First-principles data

Y2O3 (P-3m1), on the lattice of La2O3 by PBEsol -> average nearest-neighbor distance ⟨d_NN⟩ 2.395 Å, ⟨d_NN⟩ (Y site, 7-fold coordination) 2.506 Å